rev-vdW-DF2 run on ordered WS0.75Se1.25 [P3m1, No. 156], -1% biaxial strain in the (0001) plane finished: electron band mass = 0.49 mₑ
WC run on AlN [F-43m], +2% biaxial strain in the (111) plane finished: electron band mass = 0.36 mₑ
DFT (PBEsol) run on AlPN2 [R3m] (remark: doubtful: the gap is so narrow that the bands may be inverted) finished: electron band mass = 0.46 mₑ
optB88-vdW run on AlB2N3 [Cmc21, No. 36], at 16 GPa finished: electron band mass = 0.89 mₑ
GFN1-xTB (tight binding) run on WSeS [P-3m1, No. 164], -1.2% uniaxial strain along [1-100] finished: electron band mass = 0.58 mₑ
DFT (PBEsol) run on ordered In0.5Ga0.5S, 2D slab finished: electron band mass = 0.26 mₑ
DFT (PBE) run on Li2SrTa2O7 [I4/mmm], +1.5% uniaxial strain along [001] finished: electron band mass = 0.43 mₑ
DFT (PBEsol) run on Ti2HfPb3O9 [P4/mmm, No. 123] finished: electron band mass = 0.71 mₑ
DFT-LDA run on beta-InSe, -3% biaxial strain in the (0001) plane finished: electron band mass = 0.09 mₑ; vs experiment: unstrained InSe (phase not stated): electron mass = 0.143 m_e
DFT (PBEsol) run on HfZnCu2Se4 [I-4, No. 82], +2% uniaxial strain along [001], other dimensions held finished: electron band mass = 0.51 mₑ
DFT (PBE) run on YScLa2O6 [P4/mmm, No. 123] finished: electron band mass = 0.91 mₑ
PBE+D3(BJ) run on Ge9Si [R3m] (remark: doubtful) finished: electron band mass = 0.03 mₑ